r2SCAN with HSE06 band edges run on orthorhombic ordered Mg0.5Zn0.5O in Pmc21, O-site N, an ordered alloy, on the 2a site with 2 Mg + 2 Zn neighbours at a mean 1.98 Å (remark: such peaks were too low in GaN; this method missed its lab check on levels) finished: Eem (radiative h⁺ capture, initial charge -1) = 1.69 eV
r2SCAN with HSE06 band edges run on cubic ordered Ga0.25Al0.75P in P-43m, interstitial Zn atom, an ordered alloy (remark: a lower state may be missing; the guest may have taken a host atom's site; such peaks were too low in GaN) finished: Eem (radiative h⁺ capture, initial charge 0) = 0.75 eV
r2SCAN with HSE06 band edges run on monoclinic ordered Sc0.125Al0.875N in Cm, Al-site Ce, an ordered alloy, on the 2a site with 4 N neighbours at a mean 1.91 Å (remark: such peaks were too low in GaN; not checked against measurements) finished: Eem (radiative h⁺ capture, initial charge 0) = 2.23 eV
r2SCAN with HSE06 band edges run on MgZn3Se4 in P-43m, As on Mg's site, an ordered alloy (remark: such peaks were too low in GaN) finished: Eem (radiative h⁺ capture, initial charge 0) = 0.95 eV
r2SCAN with HSE06 band edges run on alpha-AlF3 in R-3c, interstitial Au (remark: a lower state may be missing; a charge may not be stable; such peaks were too low in GaN) finished: Eem (radiative h⁺ capture, initial charge 0) = 5.56 eV
r2SCAN with HSE06 band edges run on Dy2O3 in Ia-3, interstitial Co (remark: a lower state may be missing; such peaks were too low in GaN) finished: emission maximum assuming radiative electron capture by a center of charge +2 = 1.34 eV
r2SCAN+rVV10 with HSE06 band edges run on triclinic ordered GeSe0.25S0.75 in P-1, interstitial C atom, an ordered alloy (remark: a lower state may be missing; a charge may not be stable; such peaks were too low in GaN) finished: emission maximum assuming radiative electron capture by a center of charge -1 = 0.85 eV
r2SCAN with HSE06 band edges run on zinc-blende CdS, S-site Bi (remark: such peaks were too low in GaN; this method missed its lab check on levels) finished: Eem (radiative h⁺ capture, initial charge -1) = 1.25 eV
r2SCAN with HSE06 band edges run on C-type Sc2O3, Sc-site Ni, on the 8a site with 6 O neighbours at a mean 2.12 Å (remark: such peaks were too low in GaN; this method missed its lab check on levels) finished: emission maximum assuming radiative electron capture by a center of charge 0 = 2.61 eV